Calculated properties

[r2SCAN-L] TaNbN2 (Pmm2) (remark: doubtful: it includes the strain energy of another functional's geometry): formation energy = -1.3 eV per atom